Calculated properties

## Ag2PO4 (I4/mmm), neutral H interstitial, 28-atom cell, from the pure elements
SevenNet-l3i5 (machine-learned potential) results
formation energy: -1.63 eV

## CuNi₄ (I4/m)
HSE results
remark: doubtful: it includes the strain energy of another functional's geometry
ΔEf: 0.03 eV per atom

## AgMg₅Zn₂ (I4/mcm)
GGA-PBEsol results
N(E) within ~0.4 eV of EF: 0.310 states/eV per atom
arithmetic mean of the Voigt and Reuss shear moduli: 26.42 GPa
VRH Young's modulus: 67.54 GPa
single-crystal elastic constant C11: 92.72 GPa
single-crystal elastic constant C12: 27.83 GPa
single-crystal elastic constant C13: 39.42 GPa

## AtCdCl (C2)
GGA-PBEsol results
volume: 38.7 Å³ per atom

## NiPtW₆ (P4/mmm), Ni-site Fe, 1 in every 4 substituted
r²SCAN results
N(E) within ~0.4 eV of EF: 0.763 states/eV per atom
spin polarization around the Fermi energy: -4.63 %
largest single-site spin moment (m_max): 2.617 Bohr magnetons

## Se₈SnV₂Zr (C2), freestanding sheet, layer count 1
rMS-RPBEl results
net magnetization: 0.18 Bohr magnetons per atom

## Cu2ZnGeS2Te2 (C2), Br substituting for S, 1 in 8
GGA-PBEsol results
remark: doubtful: the moment doesn't fit the electron count, so bands are partly filled on this k-mesh
total spin moment ms of the cell: 0.661 Bohr magnetons
largest single-site spin moment (m_max): 0.089 Bohr magnetons

## (001)-oriented Ir₆Ti₅V surface (Immm), 6.1 Å thin film
r²SCAN results
surface energy γ: 2.64 J m⁻²

## Au₅Ni, slab cut parallel to the (100) plane, ~13 Å slab cut parallel to {100} of the tetragonal parent structure, with Cu occupying the outermost Au sites
GGA-PBEsol results
work function: 4.74 eV

## Ni₅Pd₂Pt (Pmm2), neutral Pd-on-Ni antisite (site 5 of 5), 32-atom simulation cell
PBEsol+DMFT results
max. long-lived d moment (PM state): 0.543 Bohr magnetons
largest instantaneous d-shell moment m_inst: 1.060 Bohr magnetons

## FePt2Au, (11-20) film, about 8 Å thick, with Cu for the outermost Au
GGA-PBEsol results
work function: 4.93 eV

## (112̄0)-oriented AcCuF₆ surface (R3̄m), 10.7 Å thin film
r²SCAN results
largest single-site spin moment (m_max): 1.162 Bohr magnetons

## (101̄0)-oriented Al₃Hf₃Ni₂Pd surface (P6̄2m), 12.0 Å thin film
r²SCAN+rVV10 results
work function: 4.09 eV

## AuCa₃Pd₂ (P4/mmm)
PET-MAD-S 1.6 (machine-learned potential) results
volume: 22.2 Å³ per atom

## (110)-oriented BaCd₂ surface (Imma), 4.4 Å thin film
HSE12 results
remark: doubtful
conduction band minimum below the vacuum level: 2.44 eV

## IrMnSnTi (F4̄3m)
GGA-PBEsol results
lowest optical-branch frequency at the BZ center (negative for an imaginary mode): 194.0 cm^-1